Q: What does r²SCAN give for an O atom (bonded to 2 In and 1 Ga at 1.85 to 2.17 Å) in amorphous InGaZnO4 of low density (5.24 g/cm³) (defect-free, quenched sample 1) (remark: such values missed their lab check; a learned potential made the glass)?
A: The C_Q(¹⁷O) is 3.77 MHz and the quadrupolar asymmetry parameter ηQ is 0.55.